Calculated properties

[r²SCAN] CaYIn [P63/mmc, #194]: interband contribution to ε2 at 3 eV = 10, interband contribution to ε2 at 5 eV = 5.8
[r2SCAN+rVV10] La4AsTe3 [Cmmm, #65]: mean atoms-in-molecules (AIM) charge on La = 1.54 e, mean atoms-in-molecules (AIM) charge on As = -1.88 e, mean atoms-in-molecules (AIM) charge on Te = -1.42 e
[r²SCAN] Cu6SnWSe8 [F-43m]: energy offset between the first and second valence bands = 0.00 eV
[r²SCAN] AuSn4 [I41/a, #88]: average Bader volume of Au = 25.1 Å³, average Bader volume of Sn = 26.4 Å³
[r²SCAN] Sc4Ni2RuIn [R-3m]: interband contribution to ε2 at 0.5 eV = 86, interband contribution to ε2 at 0.75 eV = 60, interband contribution to ε2 at 1 eV = 23, interband contribution to ε2 at 1.25 eV = 14, interband contribution to ε2 at 1.5 eV = 9.3, interband contribution to ε2 at 2 eV = 12
[r2SCAN+rVV10] ordered Rb1.5K0.5CuSb [Pm, #6]: mean atoms-in-molecules (AIM) charge on Rb = 0.72 e, mean atoms-in-molecules (AIM) charge on K = 0.75 e, mean atoms-in-molecules (AIM) charge on Cu = -0.26 e, mean atoms-in-molecules (AIM) charge on Sb = -1.19 e
[r²SCAN] BaSiF6 [R-3m, #166]: energy offset between the first and second valence bands = 0.00 eV
[r²SCAN] K5AlGe8 [R-3m, #166]: electron DOS mass mde = 1.0 m_0, effective conduction band density of states (300 K) = 2.5e+19 per cm³, ΔE to next CB = 0.17 eV, effective mass of a hole (m*h) = 0.85 m_0, m*_DOS,h = 1.8 m_0, NV (300 K) = 5.8e+19 per cm³
[r²SCAN] Ta2Pd3Pt2 [C2/m, #12]: elastic stiffness constant C46 = 4.9 GPa
[r2SCAN+rVV10 shifted to the HSE06 gap] Ge2OF4 [Cc]: refractive index at 589 nm for light polarized at 56° to a = 1.57, n (λ = 589 nm, E at 24° to c) = 1.60, refractive index for 589 nm light polarised parallel to the b-axis = 1.61
[r²SCAN] Na2Cu2ZrS4 [C2/m, #12]: electron DOS mass mde = 0.65 m_0, effective conduction band density of states (300 K) = 1.3e+19 per cm³, ΔE to next CB = 1.50 eV, effective mass of a hole (m*h) = 0.83 m_0, m*_DOS,h = 1.6 m_0, NV (300 K) = 5e+19 per cm³
[r²SCAN] CoPt5Zn4 [P4/mmm, #123]: magnetic polarization J = 0.21 T, spin polarisation P(EF) = -24 %
[r2SCAN+rVV10] C24H28I2N4Pd [P-1, #2]: enthalpy of formation = -0.1 eV per atom
[r²SCAN] Rb2Li4Gd4S9 [C2/m, #12]: electron DOS mass mde = 1.6 m_0, effective conduction band density of states (300 K) = 4.9e+19 per cm³, energy of the next same-spin conduction band above the lowest conduction band = 0.50 eV, effective mass of a hole (m*h) = 1.6 m_0, m*_DOS,h = 2.8 m_0, NV (300 K) = 1.2e+20 per cm³
[r²SCAN] Zr3Rh2IrGa3 [P-62m, #189], 193Ir Mössbauer effect: Ir isomer shift δ (vs. Ir metal) = 0.69 mm/s
[r²SCAN] LaAgSn [P-6m2, #187]: average Bader volume of La = 24.2 Å³, average Bader volume of Ag = 25.6 Å³, average Bader volume of Sn = 30.6 Å³